| Crystal | System | Method | Remark | Result |
|---|---|---|---|---|
| amorphous 4:2:3 indium-gallium-zinc oxide | O atom (bonded to 2 In and 1 Zn at 1.88 to 2.14 Å), defect-free, quenched sample 5 | HSE06 on r2SCAN geometries | such values missed their lab check; a learned potential made the glass | ¹⁷O quadrupole coupling constant (C_Q) 5.15 MHz |
| ZrO2:Ba (Pca2₁, 3.12% cation-site substitution, 1.56% of O sites vacant for charge balance) | (001) film at -1% biaxial strain, one quasi-random Zr31BaO63 cell, single domain, axis 1 the long one and 3 along the polarization as counted from fluorite | DFT (LDA) | not checked against measurements | C11 407 GPa; C22 356 GPa; C33 363 GPa; C23 126 GPa; C13 132 GPa; C12 173 GPa |